Compound; Symmetry; Functional; Remark; Energy of formation [eV/atom]
Au₅In; R32; OFR2; doubtful: it includes the strain energy of another functional's geometry; -0.09